Formula & Case & Theory & Remark & Result \\
\hline
AlN & Al-site Sr (SrAl), most favourable atomic arrangement for each defect charge & DFT-r2SCAN & not checked against measurements & relaxation volume (charge +1, Fermi level at the valence band top) 16.5 Å³; relaxation volume (charge +1, Fermi level at the conduction band bottom) 23.2 Å³; slope of the formation energy with tensile biaxial strain in the (001) plane (charge +1, Fermi level at the valence band top) -243 meV/%; slope of the formation energy with tensile strain under uniaxial stress along [100] (charge +1, Fermi level at the valence band top, minimum over orientations) -87 meV/%; slope of the formation energy with tensile strain under uniaxial stress along [100] (charge +1, Fermi level at the valence band top, maximum over orientations) -86 meV/% \\
amorphous SiO$_2$ bearing 4.1 OH groups per square nanometer & surface O atom (bonded to Si, and to Si of the adsorbate; 0.4 Å below the adsorbate-free surface's top heavy atom) beside the adsorbed product of the step O-H* + Si(nPr)Cl3 → O-Si(nPr)Cl2* + HCl, adsorbed at a surface density of 0.69 × 10¹⁴ per cm² & r2SCAN ΔSCF on r2SCAN+rVV10 geometries & its lab check passed, but had no case like this; one small patch, and a learned potential made the glass; the surface is metastable, as it has a lower form; the product may have lower forms & core-level O 1s binding energy (from the vacuum level of the adsorbate-free surface, calibrated to one measured line) 538.21 eV; core-level O 1s binding-energy shift (relative to the substrate's own line) 0.01 eV; initial-state part of the O 1s shift (relative to the substrate's own line) 0.04 eV; final-state (screening) part of the O 1s shift (relative to the substrate's own line) -0.03 eV \\